Calculated properties

monoclinic Cd4 Hg2 S3 Se2 Te1 [Cm], -3.6% biaxial strain in the (001) plane; SevenNet-0 (machine-learned potential); energy difference ΔE with respect to the unstrained lattice: 16.11 meV atom⁻¹; avg. in-plane stress (+ = tension): -2.443 GPa
trigonal Ga2 In1 Se2 Te1 [P3m1], +1.2% biaxial strain in the (0001) plane; rVV10; energy difference ΔE with respect to the unstrained lattice: 1.992 meV atom⁻¹; avg. in-plane stress (+ = tension): 0.892 GPa
Ga2At3 [I41/amd], -1.5% biaxial strain in the (110) plane; HSE06; energy difference ΔE with respect to the unstrained lattice: 1.469 meV atom⁻¹; avg. in-plane stress (+ = tension): -0.427 GPa
tetragonal Li5 P1 S1 [P4/mmm], +0.8% uniaxial strain along [001]; vdW-DF-cx; energy difference ΔE with respect to the unstrained lattice: 0.129 meV atom⁻¹; axial stress under uniaxial loading (tensile positive): 0.467 GPa
D1a WNi4, -2.4% uniaxial strain along [110]; PET-OMAD-S (machine-learned potential); energy difference ΔE with respect to the unstrained lattice: 4.787 meV atom⁻¹; axial stress under uniaxial loading (tensile positive): -5.609 GPa
GaAl7N8 [Cmmm], +2% biaxial strain in the (001) plane, other dimensions held; PET-OMat-S (machine-learned potential); energy difference ΔE with respect to the unstrained lattice: 13.81 meV atom⁻¹; avg. in-plane stress (+ = tension): 12.26 GPa
NbCoSi [F-43m], +4.5% uniaxial strain along [111], other dimensions held; rSCAN; energy difference ΔE with respect to the unstrained lattice: 29.53 meV atom⁻¹; axial stress under uniaxial loading (tensile positive): 14.12 GPa
beta-Si3N4 [P63/m], +1.12% shear strain between [0001] and [11-20]; GFN1-xTB (tight binding); energy difference ΔE with respect to the unstrained lattice: 0.318 meV atom⁻¹; shear stress: 0.804 GPa
monoclinic B1 S3 Y1 [C2/m], +2.25% biaxial strain in the (001) plane, other dimensions held; PET-OMAD-S (machine-learned potential); energy difference ΔE with respect to the unstrained lattice: 10.15 meV atom⁻¹; avg. in-plane stress (+ = tension): 3.801 GPa
orthorhombic O3 Sr1 Zn2 [Immm], -1.5% biaxial strain in the (001) plane; r²SCAN; energy difference ΔE with respect to the unstrained lattice: 3.753 meV atom⁻¹; avg. in-plane stress (+ = tension): -3.146 GPa
tetragonal Ag1 As1 Sc2 Se2 [I-4m2], +2% uniaxial strain along [100]; optB86b-vdW; energy difference ΔE with respect to the unstrained lattice: 0.710 meV atom⁻¹; axial stress under uniaxial loading (tensile positive): 0.397 GPa
α-Sr2VO4 [I4/mmm], +1% biaxial strain in the (001) plane; PET-OMat-S (machine-learned potential); energy difference ΔE with respect to the unstrained lattice: 1.680 meV atom⁻¹; avg. in-plane stress (+ = tension): 1.893 GPa
monoclinic Mg6 S1 Se2 Te3 [Pm], +2.4% biaxial strain in the (100) plane, other dimensions held; PBEsol; energy difference ΔE with respect to the unstrained lattice: 9.472 meV atom⁻¹; avg. in-plane stress (+ = tension): 2.097 GPa
Rh3AsP [I212121], +1.6% biaxial strain in the (100) plane; PET-OMat-S (machine-learned potential); energy difference ΔE with respect to the unstrained lattice: 6.612 meV atom⁻¹; avg. in-plane stress (+ = tension): 4.353 GPa
monoclinic Ba2 Cd2 Cu2 S5 [C2/m], +1% uniaxial strain along [001]; r²SCAN; energy difference ΔE with respect to the unstrained lattice: 0.413 meV atom⁻¹; axial stress under uniaxial loading (tensile positive): 0.554 GPa
tetragonal hafnium monosulfide [I4_1md], -3% biaxial strain in the (001) plane; LDA; energy difference ΔE with respect to the unstrained lattice: 34.24 meV atom⁻¹; avg. in-plane stress (+ = tension): -11.42 GPa